Computed values

According to r2SCAN, the (01-12) SbO2 surface [R3m] has a surface energy σ of 0.4 J/m².